Computed values

compound  symmetry  case  method  remark  result
Si2GeSn  R3m  +2.4% biaxial strain in the (0001) plane, other dimensions held  r2SCAN meta-GGA  -  energy relative to the unstrained cell 14.31 meV/atom; mean in-plane stress, positive in tension 3.821 GPa
Al3W3Nb2TaTi3  Imm2  -1% biaxial strain parallel to (001)  r2SCAN meta-GGA  -  energy relative to the unstrained cell 1.648 meV/atom; mean in-plane stress, positive in tension -1.599 GPa
Sc3K3Se2STe3  Cm  uniaxially strained by +0.8% along [100]  r2SCAN+SOC  -  energy relative to the unstrained cell 0.358 meV/atom; uniaxial stress, positive in tension 0.501 GPa
CuAu-ordered Ga0.5Al0.5N  P-4m2  +2.25% [100]/[001] shear strain  r2SCAN meta-GGA  -  energy relative to the unstrained cell 3.030 meV/atom; shear stress 3.949 GPa
Al2BP2As  P3m1  +1% biaxial strain parallel to (0001)  r2SCAN meta-GGA  -  energy relative to the unstrained cell 2.308 meV/atom; mean in-plane stress, positive in tension 2.021 GPa
TlCoCl3 (thallium cobalt chloride)  P63/mmc  -1.6% biaxial strain parallel to (10-10)  r2SCAN meta-GGA  doubtful: the cells may be in different spin or electronic states, so their differences needn't come from the stated change  energy relative to the unstrained cell 0.761 meV/atom; mean in-plane stress, positive in tension -0.625 GPa
ordered Si0.5Ge0.5  R-3m  +3% biaxial strain parallel to (11-20)  PET-OMat-S (machine-learned potential)  -  energy relative to the unstrained cell 19.54 meV/atom; mean in-plane stress, positive in tension 4.532 GPa
SiC  P42/mnm  -3% [100] uniaxial strain, lateral dimensions fixed  GFN1-xTB (tight binding)  -  energy relative to the unstrained cell 11.72 meV/atom; uniaxial stress, positive in tension -10.64 GPa
CdSnS2 (cadmium tin sulfide)  C2/m  +1.2% biaxial strain parallel to (001)  CHGNet 0.3.0 (machine-learned potential)  -  energy relative to the unstrained cell 0.949 meV/atom; mean in-plane stress, positive in tension 0.503 GPa
AlZnAsS  R3m  -3.6% equibiaxial strain in (0001), other strain components zero  MS-B86bl  -  energy relative to the unstrained cell 33.21 meV/atom; mean in-plane stress, positive in tension -7.376 GPa
rhombohedral KNbO3  R3m  +0.75% uniaxial strain along [1-100]  PET-OMat-S (machine-learned potential)  doubtful: the cells may differ in a second way, such as a distortion that only some of them made, so their differences needn't come from the stated change  energy relative to the unstrained cell -0.333 meV/atom; uniaxial stress, positive in tension -0.132 GPa
D022 VNi3  I4/mmm  -1.5% biaxial strain in the (001) plane  PET-OMAD-S (machine-learned potential)  -  energy relative to the unstrained cell 5.142 meV/atom; mean in-plane stress, positive in tension -5.259 GPa
PbSe2 (lead selenide)  I4/mcm  uniaxially strained by -1.5% along [100]  sX-LDA  -  energy relative to the unstrained cell 0.644 meV/atom; uniaxial stress, positive in tension -0.516 GPa
Mg4RbP2As  P4/mmm  uniaxially strained by +3.6% along [100]  DFT (PBEsol)  -  energy relative to the unstrained cell 7.854 meV/atom; uniaxial stress, positive in tension 2.826 GPa
Pt4AlGa3Ge4  P-43m  -2% uniaxial strain along [001]  CHGNet 0.3.0 (machine-learned potential)  -  energy relative to the unstrained cell -0.219 meV/atom; uniaxial stress, positive in tension 0.265 GPa
MnCo intermetallic  Pm-3m  +3.6% biaxial strain parallel to (110)  MACE-MPA-0 (machine-learned potential)  -  energy relative to the unstrained cell 32.32 meV/atom; mean in-plane stress, positive in tension 11.17 GPa
zinc-blende CdS  F-43m  +1% biaxial strain in the (110) plane  r2SCAN meta-GGA  -  energy relative to the unstrained cell 1.205 meV/atom; mean in-plane stress, positive in tension 0.896 GPa
ordered LaBr2I0.5Cl0.5  Amm2  +3.6% [010]/[100] shear strain  DFT (PBEsol)  -  energy relative to the unstrained cell 2.545 meV/atom; shear stress 0.700 GPa
ordered Mg0.25Zn0.75Se0.5Te0.5  P3m1  -3.6% equibiaxial strain in (0001), other strain components zero  r2SCAN meta-GGA  -  energy relative to the unstrained cell 27.58 meV/atom; mean in-plane stress, positive in tension -4.971 GPa
ZrS3 (zirconium sulfide)  P21/m  uniaxially strained by -2% along [100]  DFT-LDA  -  energy relative to the unstrained cell 3.013 meV/atom; uniaxial stress, positive in tension -2.543 GPa
Mg2SiO4  P-3m1  +2% biaxial strain parallel to (0001)  rigid-ion Morse (force field)  -  energy relative to the unstrained cell 5.188 meV/atom; mean in-plane stress, positive in tension 3.685 GPa
delafossite ScCuO2  R-3m  -2.4% uniaxial strain along [1-100], other dimensions held  r2SCAN+D3(BJ)-ATM  -  energy relative to the unstrained cell 5.328 meV/atom; uniaxial stress, positive in tension -5.725 GPa
AlGa3BP5  R3m  uniaxially strained by -2.25% along [11-20]  PET-MAD-S 1.6+D3(BJ) (machine-learned potential)  -  energy relative to the unstrained cell 4.457 meV/atom; uniaxial stress, positive in tension -3.497 GPa
α-WO3  P4/nmm  -2.4% biaxial strain parallel to (100)  MS-PBEl  -  energy relative to the unstrained cell 13.14 meV/atom; mean in-plane stress, positive in tension -6.094 GPa